Task: estimate the r2SCAN+U result for orthorhombic MgNiFeO(PO$_4$)$_2$ (space group Pnma).
Answer: net magnetic moment μ 0.0 Bohr magnetons per atom